wurtzite GaN in P6₃mc, no. 186, complex of a Cd-on-Ga substitution and a Sn-on-Ga substitution, charge +1, spin 1/2, about Cs symmetry, nucleus: Ga with 4 N at 1.94 to 1.95 Å, 4.35 Å from the atom with the most spin, mean of 2 alike
functional: r2SCAN on HSE06 geometries
remark: the isotropic part lacks core polarization; in a test radical the isotropic part was over 25% off the all-electron value
gallium-69 contact hyperfine constant: -16.2 MHz
Ga-69 dipolar hyperfine constant A_dip (A∥ = A_iso + 2A_dip): 0.78 MHz

beta-Ga₂O₃ in C2/m, no. 12, complex of a C-on-O substitution and a Ca-on-Ga substitution, charge 0, spin 1/2, on the O site with 3 Ga at a mean 1.91 Å and the Ga site with 6 O at a mean 2.00 Å, about C1 symmetry, nucleus: Ga with 3 O at 1.84 to 1.87 Å and 1 C at 1.95 Å, 1.95 Å from the atom with the most spin
functional: r2SCAN on HSE06 geometries
remark: the isotropic part lacks core polarization; in a test radical the isotropic part was over 25% off the all-electron value
gallium-69 contact hyperfine constant: -115 MHz
Ga-69 dipolar hyperfine constant A_dip (A∥ = A_iso + 2A_dip): 9.08 MHz

zinc-blende GaAs, complex of antisite As on the Ga sublattice and antisite Ga on the As sublattice, charge +1, spin 1/2, about Cs symmetry, nucleus: Ga with 3 As at 2.43 to 2.48 Å and 1 Ga at 2.49 Å, 2.49 Å from the atom with the most spin, mean of 2 alike
functional: HSE06
remark: probably depends on the cell's size; sensitive to the k-mesh; the isotropic part lacks core polarization
gallium-69 contact hyperfine constant: 205 MHz
Ga-69 dipolar hyperfine constant A_dip (A∥ = A_iso + 2A_dip): 40.9 MHz

zinc-blende GaP in F4̄3m, no. 216, complex of a Si-on-Ga substitution and a H interstitial defect, charge +1, spin 1/2, about C3v symmetry, nucleus: Ga with 4 P at 2.34 to 2.37 Å, 6.49 Å from the atom with the most spin, mean of 3 alike
functional: PBEsol on HSE06 geometries
remark: this charge is never the stable one; the isotropic part lacks core polarization
gallium-69 contact hyperfine constant: 51.8 MHz
Ga-69 dipolar hyperfine constant A_dip (A∥ = A_iso + 2A_dip): 2.95 MHz